IrTa3 in No. 223 / rVV10 / average DOS within approximately ±0.4 eV of the Fermi level: 0.568 states/eV per atom